Calculated properties

crystal  space group  functional  result
Cu3Rh3S8  R-3m  DFT-r2SCAN  number of electrons in occupied 3d states per Cu atom 9.5; occupied Cu 3d band center relative to the Fermi level -2.93 eV; number of electrons in occupied 4d states per Rh atom 7.8; occupied Rh 4d band center relative to the Fermi level -2.89 eV; number of electrons in occupied 3p states per S atom 4.5; occupied S 3p band center relative to the Fermi level -3.80 eV
Sr2Mg3GaSn4  P-4m2  DFT-r2SCAN  number of electrons in occupied 4s states per Ga atom 1.3; occupied Ga 4s band center relative to the Fermi level -6.30 eV; number of electrons in occupied 4p states per Ga atom 2.2; occupied Ga 4p band center relative to the Fermi level -3.68 eV; number of electrons in occupied 5s states per Sn atom 1.6; occupied Sn 5s band center relative to the Fermi level -7.46 eV
Sc₄SnSbN₂  P6̄m2, No. 187  DFT-r2SCAN  number of electrons in occupied 3d states per Sc atom 1.8; occupied Sc 3d band center relative to the Fermi level -2.75 eV; number of electrons in occupied 5s states per Sn atom 1.5; occupied Sn 5s band center relative to the Fermi level -7.50 eV; number of electrons in occupied 5p states per Sn atom 2.9; occupied Sn 5p band center relative to the Fermi level -2.90 eV
UBrF2  Cmcm  r2SCAN+U  number of electrons in occupied 6d states per U atom 1.0; centroid of the occupied U 6d PDOS (E_VBM = 0) -6.24 eV; number of electrons in occupied 5f states per U atom 3.2; centroid of the occupied U 5f PDOS (E_VBM = 0) -0.15 eV; number of electrons in occupied 4p states per Br atom 5.3; centroid of the occupied Br 4p PDOS (E_VBM = 0) -3.75 eV
Sr₂PmPaS₆  P2₁/c, No. 14  r2SCAN+rVV10  number of electrons in occupied 5d states per Pm atom 1.9; number of electrons in occupied 6d states per Pa atom 2.8; number of electrons in occupied 5f states per Pa atom 1.7; centroid of the occupied Pa 5f PDOS (E_VBM = 0) -0.93 eV; number of electrons in occupied 3p states per S atom 4.8; centroid of the occupied S 3p PDOS (E_VBM = 0) -1.36 eV
Y4Pd3Zn  Pmm2  DFT-r2SCAN  number of electrons in occupied 4d states per Y atom 2.0; occupied Y 4d band center relative to the Fermi level -2.03 eV; number of electrons in occupied 4d states per Pd atom 9.3; occupied Pd 4d band center relative to the Fermi level -3.45 eV; number of electrons in occupied 3d states per Zn atom 9.9; occupied Zn 3d band center relative to the Fermi level -7.37 eV
HfRhPtIn  F4̄3m, No. 216  DFT-r2SCAN  number of electrons in occupied 5d states per Hf atom 2.8; occupied Hf 5d band center relative to the Fermi level -3.46 eV; number of electrons in occupied 4d states per Rh atom 8.4; occupied Rh 4d band center relative to the Fermi level -2.63 eV; number of electrons in occupied 5d states per Pt atom 8.9; occupied Pt 5d band center relative to the Fermi level -4.11 eV
CaCu₂S₂  I4₁/amd, No. 141  DFT-r2SCAN  number of electrons in occupied 3d states per Cu atom 9.7; centroid of the occupied Cu 3d PDOS (E_VBM = 0) -1.61 eV; number of electrons in occupied 3p states per S atom 5.2; centroid of the occupied S 3p PDOS (E_VBM = 0) -3.28 eV
LaAgGa₆  P4/mmm, No. 123  DFT-r2SCAN  number of electrons in occupied 4s states per Ga atom 1.1; occupied Ga 4s band center relative to the Fermi level -6.74 eV; number of electrons in occupied 4p states per Ga atom 2.1; occupied Ga 4p band center relative to the Fermi level -3.61 eV
telluropalladinite (Pd₉Te₄)  -  DFT-r2SCAN  number of electrons in occupied 4d states per Pd atom 9.3; occupied Pd 4d band center relative to the Fermi level -2.92 eV; number of electrons in occupied 5s states per Te atom 1.7; occupied Te 5s band center relative to the Fermi level -12.49 eV; number of electrons in occupied 5p states per Te atom 4.0; occupied Te 5p band center relative to the Fermi level -4.81 eV
HfTe₆Cl₆  Pbcm, No. 57  r2SCAN+rVV10  number of electrons in occupied 5d states per Hf atom 2.4; number of electrons in occupied 5s states per Te atom 1.9; centroid of the occupied Te 5s PDOS (E_VBM = 0) -10.98 eV; number of electrons in occupied 5p states per Te atom 3.8; centroid of the occupied Te 5p PDOS (E_VBM = 0) -2.72 eV; number of electrons in occupied 3p states per Cl atom 5.5
SbF3  Imm2  r2SCAN+rVV10  number of electrons in occupied 5s states per Sb atom 1.7; centroid of the occupied Sb 5s PDOS (E_VBM = 0) -4.44 eV; number of electrons in occupied 5p states per Sb atom 1.2; centroid of the occupied Sb 5p PDOS (E_VBM = 0) -3.09 eV; number of electrons in occupied 2p states per F atom 5.6; centroid of the occupied F 2p PDOS (E_VBM = 0) -2.88 eV
RuIrZnGe  F4̄3m, No. 216  DFT-r2SCAN  number of electrons in occupied 4s states per Ge atom 1.4; occupied Ge 4s band center relative to the Fermi level -10.05 eV; number of electrons in occupied 4p states per Ge atom 2.9; occupied Ge 4p band center relative to the Fermi level -4.96 eV
La₂Ni₉Ga  Cmmm, No. 65  DFT-r2SCAN  number of electrons in occupied 4s states per Ga atom 1.3; occupied Ga 4s band center relative to the Fermi level -7.33 eV; number of electrons in occupied 4p states per Ga atom 2.5; occupied Ga 4p band center relative to the Fermi level -3.43 eV
Y₆Rh₂Au  Immm, No. 71  DFT-r2SCAN  number of electrons in occupied 4d states per Y atom 2.0; occupied Y 4d band center relative to the Fermi level -1.66 eV; number of electrons in occupied 4d states per Rh atom 8.5; occupied Rh 4d band center relative to the Fermi level -2.66 eV; number of electrons in occupied 5d states per Au atom 9.5; occupied Au 5d band center relative to the Fermi level -4.74 eV
LaNi₂Ir  R3̄m, No. 166  DFT-r2SCAN  number of electrons in occupied 5d states per La atom 2.1; occupied La 5d band center relative to the Fermi level -2.87 eV; number of electrons in occupied 4f states per La atom 0.2; occupied La 4f band center relative to the Fermi level -2.03 eV; number of electrons in occupied 3d states per Ni atom 8.8; occupied Ni 3d band center relative to the Fermi level -2.10 eV
Ta2Ru3In  P4/mmm  DFT-r2SCAN  number of electrons in occupied 5d states per Ta atom 3.7; occupied Ta 5d band center relative to the Fermi level -3.87 eV; number of electrons in occupied 4d states per Ru atom 7.4; occupied Ru 4d band center relative to the Fermi level -3.39 eV; number of electrons in occupied 5s states per In atom 1.0; occupied In 5s band center relative to the Fermi level -7.37 eV
CePdSn  Pnma, No. 62  DFT-r2SCAN  number of electrons in occupied 5d states per Ce atom 2.1; occupied Ce 5d band center relative to the Fermi level -2.18 eV; number of electrons in occupied 4f states per Ce atom 1.2; occupied Ce 4f band center relative to the Fermi level -0.33 eV; number of electrons in occupied 4d states per Pd atom 9.2; occupied Pd 4d band center relative to the Fermi level -3.14 eV
TcSbO₂F₈  P2₁/c, No. 14  r2SCAN+rVV10  number of electrons in occupied 2p states per O atom 4.3; centroid of the occupied O 2p PDOS (E_VBM = 0) -1.89 eV; number of electrons in occupied 2p states per F atom 5.5; centroid of the occupied F 2p PDOS (E_VBM = 0) -1.74 eV
TiTaPdPt  P4mm, No. 99  DFT-r2SCAN  number of electrons in occupied 5d states per Pt atom 9.0; occupied Pt 5d band center relative to the Fermi level -3.55 eV
Sr₂Ir₅Zn₁₂  R3̄m, No. 166  DFT-r2SCAN  number of electrons in occupied 5d states per Ir atom 8.4; occupied Ir 5d band center relative to the Fermi level -2.98 eV; number of electrons in occupied 3d states per Zn atom 10; occupied Zn 3d band center relative to the Fermi level -7.57 eV
TlTbS₂  R3̄m, No. 166  r2SCAN+rVV10  number of electrons in occupied 6s states per Tl atom 1.9; centroid of the occupied Tl 6s PDOS (E_VBM = 0) -4.59 eV; number of electrons in occupied 6p states per Tl atom 0.9; number of electrons in occupied 5d states per Tb atom 1.8; number of electrons in occupied 3p states per S atom 4.7; centroid of the occupied S 3p PDOS (E_VBM = 0) -2.60 eV
Zr₅Sn₂Si₂  Cmce, No. 64  DFT-r2SCAN  number of electrons in occupied 4d states per Zr atom 3.2; occupied Zr 4d band center relative to the Fermi level -1.88 eV; number of electrons in occupied 5s states per Sn atom 1.4; occupied Sn 5s band center relative to the Fermi level -7.68 eV; number of electrons in occupied 5p states per Sn atom 2.9; occupied Sn 5p band center relative to the Fermi level -2.41 eV
Sc₅MgAl₄  P4/mmm, No. 123  DFT-r2SCAN  number of electrons in occupied 3d states per Sc atom 2.0; occupied Sc 3d band center relative to the Fermi level -1.64 eV; number of electrons in occupied 3p states per Al atom 2.4; occupied Al 3p band center relative to the Fermi level -2.62 eV